First-principles data

## LiAlS2 [I-42d]
r2SCAN results
mean sound velocity (Debye average): 3.81 km/s
longitudinal sound velocity along the fastest direction: 6.88 km/s
slowest speed of sound in any crystal direction: 2.54 km/s
longitudinal acoustic impedance of the polycrystalline aggregate: 13.0 MRayl
minimum lattice thermal conductivity at room temperature (Cahill model): 0.88 W/mK

## crednerite CuMnO2
r2SCAN+U results
mean sound velocity (Debye average): 3.03 km/s
longitudinal sound velocity along the fastest direction: 8.50 km/s
slowest speed of sound in any crystal direction: 1.76 km/s
longitudinal acoustic impedance of the polycrystalline aggregate: 31.6 MRayl
minimum lattice thermal conductivity at room temperature (Cahill model): 1.07 W/mK

## Sb4S3 [Pnma, no. 62]
r2SCAN+D3 results
mean sound velocity (Debye average): 1.34 km/s
longitudinal sound velocity along the fastest direction: 2.35 km/s
slowest speed of sound in any crystal direction: 0.91 km/s
longitudinal acoustic impedance of the polycrystalline aggregate: 9.5 MRayl
minimum lattice thermal conductivity at room temperature (Cahill model): 0.26 W/mK

## Ca6TiO8 [Fm-3m, no. 225]
r2SCAN results
mean sound velocity (Debye average): 5.36 km/s
longitudinal sound velocity along the fastest direction: 8.20 km/s
slowest speed of sound in any crystal direction: 4.79 km/s
longitudinal acoustic impedance of the polycrystalline aggregate: 26.9 MRayl
minimum lattice thermal conductivity at room temperature (Cahill model): 1.31 W/mK

## wolframite-type ScNbO4 [P2/c, no. 13]
r2SCAN results
mean sound velocity (Debye average): 4.20 km/s
longitudinal sound velocity along the fastest direction: 8.53 km/s
slowest speed of sound in any crystal direction: 2.83 km/s
longitudinal acoustic impedance of the polycrystalline aggregate: 36.1 MRayl
minimum lattice thermal conductivity at room temperature (Cahill model): 1.28 W/mK

## AlTaO4 [Pbcn]
r2SCAN results
mean sound velocity (Debye average): 4.83 km/s
longitudinal sound velocity along the fastest direction: 8.38 km/s
slowest speed of sound in any crystal direction: 3.88 km/s
longitudinal acoustic impedance of the polycrystalline aggregate: 58.3 MRayl
minimum lattice thermal conductivity at room temperature (Cahill model): 1.48 W/mK

## Ca3Al2O6 [R-3, no. 148]
r2SCAN results
mean sound velocity (Debye average): 4.80 km/s
longitudinal sound velocity along the fastest direction: 8.26 km/s
slowest speed of sound in any crystal direction: 4.06 km/s
longitudinal acoustic impedance of the polycrystalline aggregate: 23.7 MRayl
minimum lattice thermal conductivity at room temperature (Cahill model): 1.26 W/mK

## HgIn2S4 [Fd-3m]
r2SCAN results
mean sound velocity (Debye average): 2.22 km/s
longitudinal sound velocity along the fastest direction: 4.66 km/s
slowest speed of sound in any crystal direction: 1.38 km/s
longitudinal acoustic impedance of the polycrystalline aggregate: 24.2 MRayl
minimum lattice thermal conductivity at room temperature (Cahill model): 0.53 W/mK